{"compound": "monoclinic gallia", "system": "Cr incorporated on the Ga sublattice (Cr_{Ga}), octahedrally coordinated Ga site, +1 charge state, spin with 2 unpaired electrons", "method": "HSE", "remark": "its small supercell probably lowers the symmetry", "nearest-neighbor Cr–O distance [Å]": 1.85, "Cr–O stretching force constant for the nearest O atom [eV/Å²]": 7.8, "Cr–O distance to the 2nd nearest O atom [Å]": 1.85, "bond-stretching force constant between chromium and its 2nd closest oxygen atom [eV/Å²]": 5.2, "3rd shortest Cr–O interatomic distance [Å]": 1.89, "Cr–O bond-stretching force constant k (3rd closest O atom) [eV/Å²]": 4.7}